First-principles data

According to optB88-vdW, a neutral V_Al center (site 6 of 6) in Al₆P₂AsSb₃ in Pmm2 (48 atoms per supercell) has a calculated widest gap in the density of states around EF of 0.476 eV and a calculated highest occupied to lowest unoccupied eigenvalue gap of 0.000 eV.
At the PBE level, ordered Ge₂.₅Si₀.₅N₄ in R3̄m shows a calculated widest gap in the density of states around EF of 2.237 eV and a calculated highest occupied to lowest unoccupied eigenvalue gap of 2.237 eV.
According to r2SCAN, Ta₃VO₁₀ in Amm2 has a calculated widest gap in the density of states around EF of 2.351 eV and a calculated highest occupied to lowest unoccupied eigenvalue gap of 2.351 eV.
At the optB88-vdW level, Ba substituting for La in LaAlO3 in I4/mcm (25% Ba) shows a calculated widest gap in the density of states around EF of 3.897 eV and a calculated highest occupied to lowest unoccupied eigenvalue gap of 0.000 eV. Experiment gives undoped LaAlO3 (perovskite) a band gap of 5.6 eV (d-state bandgap).